Calculated properties

surface reaction AlClI_ads → AlI_ads + Cl_ads on NiAl(110), Al/Ni termination | harmonic transition-state theory on optB88-vdW//rev-vdW-DF2 (remark: the same calculation in rev-vdW-DF2 missed its lab check on barriers) | log10(kf/s⁻¹) at 200 °C: 7.0 | log10(kf/s⁻¹) at 300 °C: 7.9 | log10(kf/s⁻¹) at 400 °C: 8.6 | base-10 logarithm of the per-site reverse rate constant in s⁻¹ at 300 °C and unit coverages: 12.4